Calculated properties

Q: What does r²SCAN give for KAg3Ru2(SO4)6 (P-1, #2)?
A: The total magnetic moment per atom is 0.00 μB per atom.

Task: estimate the r²SCAN+U+rVV10 result for Cu6TaO8Cl (Fm-3m, #225).
Answer: total magnetic moment per atom 0.00 μB per atom

In experiments on CrAs (zincblende, F-43m), the saturation moment per atom is 1.5 μB (film, 300 K, epitaxial on GaAs(001), field in plane, SQUID magnetometry).
Q: What does r²SCAN+rVV10 give for CrAs (P6_3/mmc, #194)?
A: The total magnetic moment per atom is 0.00 μB per atom.

Task: estimate the r²SCAN+rVV10 result for Mg7GeSe2S6 (Fm-3m).
Answer: total magnetic moment per atom 0.00 μB per atom

Q: What does r²SCAN give for Hf6N (Pmma, #51)?
A: The total magnetic moment per atom is 0.00 μB per atom.

Task: estimate the r²SCAN result for HfZnGa2 (P4/mmm, #123).
Answer: total magnetic moment per atom 0.00 μB per atom

Task: estimate the r²SCANh result for CaNi3O7 (R-3).
Answer: total magnetic moment per atom 0.00 μB per atom

Task: estimate the r²SCAN result for Zr2GaSb3 (P-4m2, #115).
Answer: total magnetic moment per atom 0.00 μB per atom

Q: What does r²SCAN give for Sc2GeN2 (P4/nmm, #129)?
A: The total magnetic moment per atom is 0.00 μB per atom.

Q: What does r²SCAN give for CsTi3O6 (C2/m, #12) (remark: the magnetic order is undecided)?
A: The total magnetic moment per atom is 0.10 μB per atom.

Q: What does r²SCAN+rVV10 give for Cs2SrNi4Ge4 (I4/mmm, #139)?
A: The total magnetic moment per atom is 0.00 μB per atom.

Q: What does r²SCAN give for YWN3 (Pna2_1, #33)?
A: The total magnetic moment per atom is 0.00 μB per atom.